Computed values

Formula, System, Method, Remark, Binding energy Eb of the iridium 4f7/2 level with respect to the Fermi energy after calibration to one experimental line [eV], Ir 4f7/2 core-level shift with respect to the substrate line [eV], Ir 4f7/2 BE shift from the substrate line (initial-state part only) [eV], "Ir 4f7/2 XPS shift due to final-state effects, measured from the substrate's own peak [eV]"
bare Ir(111), "surface Ir atom (bonded to 9 Ir, and to C and Co of the adsorbate; 0.2 Å above the adsorbate-free surface's top heavy atom; one of 2 alike) beside the adsorbed product of the step CoCp(CO)2 → Co(C5H5)(CO)* + CO*, coverage 0.98 per nm²", r²SCAN ΔSCF on r²SCAN+rVV10 geometries, "its lab check passed, but had no case like this; the product may have lower forms", 60.41, -0.40, -0.50, 0.10